Simulation summary

orthorhombic Nb₆Mo₅Ru (No. 71) by r²SCAN => ρ 9.53 g/cm³, formation energy ΔEcp relative to the most competing phases -7 meV atom⁻¹, cohesive energy of the solid 6.26 eV per atom, electronic density of states at the Fermi level N(EF) 0.55 per eV per atom
monoclinic BaMgCrF₇ (No. 14) by HSE06 => Λ50 at 300 K (phonon BTE, HSE06) 21.9 nm, relative contribution of four-phonon processes to the scattering of heat-carrying modes at 300 K, from the Boltzmann transport equation with HSE06 7.0 %
monoclinic Cu₂ScO₄ (No. 15) by r2SCAN+U => maximum on-site magnetic moment 0.63 μB, magnetic polarization J 0.00 T, lowest energy among non-FM spin configurations, referenced to FM -5 meV per magnetic atom
tetragonal ReNi (No. 123) by r²SCAN => bulk modulus B0 308 GPa
PbSb2O6-type SrSb₂O₆ by r2SCAN+rVV10 => ρ 5.49 g/cm³, formation energy ΔEcp relative to the most competing phases -86 meV atom⁻¹, cohesive energy of the solid 4.87 eV per atom
monoclinic YCuTe₂ (No. 10) by HSE06 => Δn at 248 nm (HSE06 bands) 0.321, real part of the complex refractive index at 248 nm from HSE06 bands 2.43
Ga2GeSe (I-42d) by r2SCAN's bands fitted to HSE06's (with spin-orbit coupling) => bandgap of the input band structure (HSE06 with SOC) 1.22 eV
hexagonal W₂N (No. 194) by r²SCAN => bulk modulus B0 375 GPa
orthorhombic Ta₂Si (No. 62), (001)-oriented surface by r²SCAN => vacuum work function 4.43 eV
Ti3Nb2Mo (C2/m) by r²SCAN => magnetic moment 0.00 Bohr magnetons per atom
orthorhombic Sc₃Fe (No. 63) by r²SCAN => median-to-maximum ratio of the plasma frequencies along the three principal axes 0.83, solar absorptivity of a planar surface 43 %, visible light transmission (VLT) at 200 nm film thickness 0.00 %, LSPR quality factor −ε′/ε″ (λ = 555 nm) 0.15, reflectivity at 555 nm 55 %, ΔR between polarizations at 555 nm 7 points
cubic ordered In₀.₇₅Al₀.₂₅Bi (No. 215) by r²SCAN => ρ 6.80 g/cm³, formation energy ΔEcp relative to the most competing phases 6 meV atom⁻¹, cohesive energy of the solid 2.55 eV per atom, electronic density of states at the Fermi level N(EF) 0.01 per eV per atom
TiNiSi-type MnCoGe by r2SCAN, from the optical spectrum => free-carrier plasma energy 2.93 eV
monoclinic Ag₂GaTe₃ (No. 9) by r2SCAN+rVV10 => modulus of rigidity 9 GPa, Young's modulus E 26 GPa
Y₃In₂Ga₃O₁₂ garnet by an independent-particle absorption spectrum (r2SCAN, shifted to HSE06's gap) (remark: 0.38 eV above the gap) => optical absorption edge taken at α = 1 μm⁻¹ 4.94 eV
tetragonal Ba₄BiAsO (No. 107) by r2SCAN+rVV10 => ρ 5.74 g/cm³, formation energy ΔEcp relative to the most competing phases -5 meV atom⁻¹, cohesive energy of the solid 4.25 eV per atom